[LDA] CSi3 [P3m1], (11-20) surface, 8.4 Å film: E_vac − E_CBM = 4.64 eV
[PBEsol] lead cadmium telluride (PbCdTe2) [R-3m], (11-20) slab, 6.6 Å thin film: E_vac − E_CBM = 4.55 eV
[r²SCAN+D3(BJ)] indium gallium selenide (InGa3Se4) [Cm], sheet, 1-layer slab (remark: doubtful): E_vac − E_CBM = 3.89 eV
[PBE] magnesium fluoride (MgF2) [Pa-3], (001) slab, 4.9 Å thin film: E_vac − E_CBM = 2.37 eV
[PBE+D3] chalcopyrite AgInSe2 [I-42d], (110) slab, 4.3 Å thin film: E_vac − E_CBM = 3.73 eV
[vdW-DF2] ZnGeN2 [R3m], (11-20) surface, 9.7 Å film: E_vac − E_CBM = 5.39 eV
[HSE06@PBE] AlN, sheet: E_vac − E_CBM = 2.17 eV
[revPBE] Pb4Se3Te [C2/m], (100) slab, 7.1 Å thin film: E_vac − E_CBM = 4.58 eV